compound & symmetry & case & method & remark & result \\
\hline
rhombohedral Al4CuPt & R-3m & Pt_Al^{×} defect (10-fold site), periodic cell with 24 atoms & optB88-vdW & - & near-Fermi-level density of states (DOS, window half-width ≈ 0.4 eV) 0.355 states/eV per atom \\
NbO2 & C2/m & - & PBE & - & near-Fermi-level density of states (DOS, window half-width ≈ 0.4 eV) 0.309 states/eV per atom \\
L12 Cu3Pt & - & - & r2SCAN & - & near-Fermi-level density of states (DOS, window half-width ≈ 0.4 eV) 0.381 states/eV per atom \\
monoclinic N5NbTi4 & C2/m & V_N^{×} defect (next to 2 Nb and 4 Ti), periodic cell with 30 atoms & PBE & - & near-Fermi-level density of states (DOS, window half-width ≈ 0.4 eV) 0.453 states/eV per atom \\
HfZrC2 & R-3m & under +1% of biaxial strain in the (0001) plane ({111} on the underlying cubic axes) & AM05 & - & near-Fermi-level density of states (DOS, window half-width ≈ 0.4 eV) 0.160 states/eV per atom \\
cubic CGe3Si4 & P-43m & B_Si defect, substituted fraction x = 1/16 & PBE & doubtful & near-Fermi-level density of states (DOS, window half-width ≈ 0.4 eV) 0.169 states/eV per atom \\
orthorhombic B2Ru2Th & Fddd & - & PBEsol & - & near-Fermi-level density of states (DOS, window half-width ≈ 0.4 eV) 0.358 states/eV per atom \\
body-centered cubic tantalum & - & - & WC & - & near-Fermi-level density of states (DOS, window half-width ≈ 0.4 eV) 1.313 states/eV per atom \\
niobium diselenide & - & P_Se defect in a sheet, doped with 12.5% phosphorus, biaxially strained in-plane by +0.5% & r2SCAN & - & near-Fermi-level density of states (DOS, window half-width ≈ 0.4 eV) 0.487 states/eV per atom \\
rhombohedral Al4CuRu & R-3m & Si_Al defect (next to 1 Cu and 3 Ru), substituted fraction x = 1/16 & PBEsol & doubtful: the average over energy may be far from the value at the Fermi level itself, and can even change the other way & near-Fermi-level density of states (DOS, window half-width ≈ 0.4 eV) 0.376 states/eV per atom \\
trigonal Al3Cu & P-3m1 & V_Al^{×} defect (next to 9 Al and 3 Cu), periodic cell with 36 atoms & PBEsol & - & near-Fermi-level density of states (DOS, window half-width ≈ 0.4 eV) 0.365 states/eV per atom \\
hexagonal Al3C3In & P-6m2 & N_C defect (4-fold site), N doping level: 8.33% & rSCAN & - & near-Fermi-level density of states (DOS, window half-width ≈ 0.4 eV) 0.187 states/eV per atom \\
tetragonal CdNi2O4 & I41/a & - & PBEsol & - & near-Fermi-level density of states (DOS, window half-width ≈ 0.4 eV) 0.335 states/eV per atom; near-E_F spin polarization 53.89 %; maximum local spin moment 0.693 μB \\
tetragonal NiSi2Ti & P4/mmm & - & LDA & - & near-Fermi-level density of states (DOS, window half-width ≈ 0.4 eV) 0.494 states/eV per atom; polycrystalline shear modulus in the Voigt-Reuss-Hill approximation 56.21 GPa; Hill-averaged Young's modulus 152.7 GPa; stiffness matrix element C11 227.4 GPa; stiffness matrix element C12 183.2 GPa; stiffness matrix element C13 125.0 GPa \\
trigonal Si5Sn & P-3m1 & In_Si defect (site 4 of 5), substituted fraction x = 1/30 & LDA & - & near-Fermi-level density of states (DOS, window half-width ≈ 0.4 eV) 0.116 states/eV per atom \\
monoclinic HfMo2O8Ti & P2/m & - & SCAN & - & near-Fermi-level density of states (DOS, window half-width ≈ 0.4 eV) 0.284 states/eV per atom; near-E_F spin polarization 98.42 %; maximum local spin moment 1.697 μB \\
monoclinic Al7Cu & C2/m & V_Al^{×} defect (site 4 of 4), periodic cell with 32 atoms & PBEsol & - & near-Fermi-level density of states (DOS, window half-width ≈ 0.4 eV) 0.381 states/eV per atom \\
Cu3Au-type Pt3Sc & - & - & r2SCAN & doubtful & near-Fermi-level density of states (DOS, window half-width ≈ 0.4 eV) 0.603 states/eV per atom \\
hexagonal N2NbV & P-6m2 & Ta_Nb defect, Ta doping level: 25% & r²SCAN+rVV10 & - & near-Fermi-level density of states (DOS, window half-width ≈ 0.4 eV) 0.166 states/eV per atom \\
cubic LaSe4Y3 & Pm-3m & - & LDA (VWN) & - & near-Fermi-level density of states (DOS, window half-width ≈ 0.4 eV) 0.500 states/eV per atom \\
orthorhombic NbSi8TaTi2 & C222 & - & PBEsol & - & near-Fermi-level density of states (DOS, window half-width ≈ 0.4 eV) 0.277 states/eV per atom; mixing energy relative to TiNbSi4 and TiTaSi4 in the F222 structure -0.092 meV atom⁻¹ \\
fcc silver & - & Ba_Ag defect, Ba doping level: 12.5% & PBE & doubtful: the average over energy may be far from the value at the Fermi level itself, and can even change the other way & near-Fermi-level density of states (DOS, window half-width ≈ 0.4 eV) 0.321 states/eV per atom \\
trigonal NiSc6Te2 & P31m & Br_Te defect, substituted fraction x = 1/6 & vdW-DF-cx & - & near-Fermi-level density of states (DOS, window half-width ≈ 0.4 eV) 1.054 states/eV per atom \\
cubic C3Hf4N & Pm-3m & Ta_Hf defect (next to 6 C), substituted fraction x = 1/16 & PBE & - & near-Fermi-level density of states (DOS, window half-width ≈ 0.4 eV) 0.198 states/eV per atom \\